DFT results

[HSE06@PBE] ordered Hf0.25Zr0.75S2 in P-42m: calculated band gap = 2.08 eV
[DFT-PBE] Al3PtCoNi in P4mm, same cell size and shape as RhCoPtAl3: net magnetic moment = 0.10 μB/atom
[revPBE] Ti2SrSnO6 in Amm2 (remark: doubtful): mean electron effective mass = 1.29 m_e
[r²SCAN+rVV10] ordered Sc0.5In0.5N in P4/mmm: mean electron effective mass = 0.14 m_e
[DFT (LDA)] In3PAs2 in I-4m2: lowest optical phonon at the zone centre (negative if imaginary) = 49.44 cm⁻¹
[PET-MAD-S 1.6 (machine-learned potential)] PbSe in P63/mmc (remark: doubtful: it includes the strain energy of another functional's geometry): energy relative to the Cmcm structure = -4.70 meV/atom
[PET-OMat-S (machine-learned potential)] Ni2Pt2GeSi3 in Pm (remark: without LO-TO splitting): highest zone-center phonon frequency = 394 cm-1
[DFT-PBE] AgPdMg2 in P4/mmm, (110) plane strained biaxially by +2.4%: volume = 17.8 Å³/atom